DFT results

Ti2VO6 in No. 136, (100) surface, terminated by 3 O, with Ti2V beneath
functional: r2SCAN+U
surface energy: 0.95 J/m2

La2MgRh0.5Ti0.5O6 in No. 14, chemically disordered alloy
functional: r²SCAN
mean sizes of spin moments in atomic spheres (Rh): 0.53 μB